Simulation summary

TaCrB4 (P6/mmm, #191), (11-20) facet, 9.2 Å film
functional: GGA-PBEsol
net spin moment: 0.04 μB per atom

CdSnO2 (P2_1/m, #11), (001) facet, 15.3 Å film
functional: r2SCAN+D3(BJ)-ATM
CBM depth below vacuum: 3.99 eV

Sr4Ti4O11 (Pmm2, #25), N at the O position (N(O)) (site 1 of 5), 1 in 22
functional: r²SCAN
density of electronic states g(E) within roughly 0.4 eV on either side of the Fermi level: 0.229 states/eV per atom
spin polarization P close to the Fermi level: 18.61 %
net magnetic moment of the simulation cell (spin only): 2.756 μ_B
largest on-site spin moment: 0.189 μ_B

CoCrP2 (Pmc21), (010) surface, 11.5 Å film
functional: r²SCAN
net spin moment: 0.50 μB per atom

Sr4Mg4Ga3Sn (Pm)
functional: LAK
remark: doubtful: it includes the strain energy of another functional's geometry
mixing energy relative to SrMgSn and SrMgGa in the Pnma structure: 6.128 meV/atom

Sc2Ga3AlN6 (C2/m, #12), (100) facet, 9.1 Å film
functional: r2SCAN+SOC
valence band maximum below the vacuum level: 4.36 eV

CaLa5 (P4/mmm, #123), (110) facet, 5.1 Å film
functional: HSE
density of electronic states g(E) within roughly 0.2 eV on either side of the Fermi level: 1.169 states/eV per atom

HfZrTi2S8 (P2/m)
functional: rev-vdW-DF2
ΔHf: -1.58 eV atom⁻¹

FrAg3S2 (P-3m1, #164), P at the S position (P(S)), 1 in 12
functional: HSE
remark: doubtful: a hybrid seldom loses a moment, so this one has probably kept a false state from its start
calculated largest spacing between adjacent energy levels near the Fermi level: 2.623 eV
calculated gap between the highest occupied and lowest unoccupied levels: 0.000 eV
net magnetic moment of the simulation cell (spin only): 0.000 μ_B
largest on-site spin moment: 0.000 μ_B

Na4UO5 (I4/m, #87), (001) facet, 4.6 Å film
functional: r²SCAN
valence band maximum below the vacuum level: 4.54 eV

Hg3Zn2Te5 (R3m, #160)
functional: Stillinger-Weber (force field)
elastic stiffness c44: 13.35 GPa
VRH Poisson's ratio: 0.343
polycrystalline P-wave velocity: 3.088 km/s
shear sound speed (polycrystalline): 1.510 km/s
elastic-constant Debye temperature TD: 160.0 K

HfSn3S4Se2Te2 (Cm, #8)
functional: r2SCAN+D3(BJ)
ΔHf: -0.65 eV atom⁻¹

Ge2BiGaTe5 (R3m), neutral Bi interstitial, 36-atom cell
functional: r2SCAN+rVV10
density of electronic states g(E) within roughly 0.4 eV on either side of the Fermi level: 0.303 states/eV per atom

La5Ga4Al (P4/mmm, #123), (101) facet, 14.6 Å film
functional: optB88-vdW
E_vac − EF: 3.35 eV

TiSn3S6Te2 (P3m1, #156), neutral missing S atom (v(S)) (site 5 of 6), 36-atom cell, from the pure elements
functional: r2SCAN+D3(BJ)
formation enthalpy: 1.90 eV

Lu2O3 (R-3c, #167), (0001) facet, 4.9 Å film
functional: HISS
CBM depth below vacuum: 1.02 eV
experimental value: Lu2O3 (Ia-3): electron affinity = 2 eV

Hf3Zr2S8Te2 (P-3m1, #164), neutral missing S atom (v(S)) (site 1 of 4), 45-atom cell
functional: r²SCAN
density of electronic states g(E) within roughly 0.4 eV on either side of the Fermi level: 0.298 states/eV per atom

LuPtSn (P31m, #157), neutral Pt-on-Sn antisite defect (Pt(Sn)), 27-atom cell
functional: SOGGA11
density of electronic states g(E) within roughly 0.4 eV on either side of the Fermi level: 0.455 states/eV per atom

wolframite-type NiWO4
functional: r²SCAN
remark: not the ground state
net spin moment: 0.33 μB per atom

Y4Ni3Bi8 (P-4m2, #115), neutral Bi-on-Ni antisite defect (Bi(Ni)) (site 3 of 3), 30-atom cell, from the pure elements
functional: PET-OMat-S (machine-learned potential)
formation enthalpy: 2.24 eV

K2Hg2SO3Cl4 (P2_1/m, #11), neutral S-on-Hg antisite defect (S(Hg)) (next to 2 Cl), 24-atom cell
functional: r²SCAN
net magnetic moment of the simulation cell (spin only): 2 μ_B
largest on-site spin moment: 0.887 μ_B

MoCuRu3Ni3 (Pmm2, #25)
functional: GGA-PBEsol
ΔHf: 0.09 eV atom⁻¹

MoNbAs3 (C2/m)
functional: GGA-PBEsol
density of electronic states g(E) within roughly 0.4 eV on either side of the Fermi level: 0.461 states/eV per atom

Ag3Cu (P4/nmm), (101) surface, 8.4 Å film
functional: mTASK
density of electronic states g(E) within roughly 0.2 eV on either side of the Fermi level: 0.311 states/eV per atom

A15 Cr, substitutional Lu (Lu(Cr)) (14-fold site), 12.5% Lu
functional: HISS
density of electronic states g(E) within roughly 0.4 eV on either side of the Fermi level: 0.631 states/eV per atom

Pd7SnP2 (Fmmm, #69)
functional: GGA-PBEsol
remark: doubtful: it relaxed to a cell whose proportions differ from the given one's by over 8%; without LO-TO splitting
highest Γ-point phonon frequency: 323 cm-1

MgY2Te4 (C2/m, #12)
functional: SCAN+rVV10
remark: doubtful: it includes the strain energy of another functional's geometry
ΔHf: -1.41 eV atom⁻¹

Ba2NH (P-3m1, #164), S at the N position (S(N)), 1 in 9
functional: SevenNet-l3i5 (machine-learned potential)
substitution energy: -2.75 eV

Ca2ZnNSb (P4/mmm, #123), neutral missing Zn atom (v(Zn)), 30-atom cell
functional: DFT-LDA
density of electronic states g(E) within roughly 0.4 eV on either side of the Fermi level: 0.248 states/eV per atom

Zn2SnSe2S2 (P2, #3)
functional: HSEsol
remark: doubtful: it includes the strain energy of another functional's geometry
mixing energy relative to Zn2SnSe4 and Zn2SnS4 in the P-42m structure: 5.503 meV/atom

Ga2Al3 (R-3m, #166), (10-11) facet, 10.0 Å film
functional: r²SCAN
density of electronic states g(E) within roughly 0.2 eV on either side of the Fermi level: 0.387 states/eV per atom

Ta4NbMo5 (P4/mmm, #123)
functional: MACE-MPA-0 (machine-learned potential)
ΔHf: -0.18 eV atom⁻¹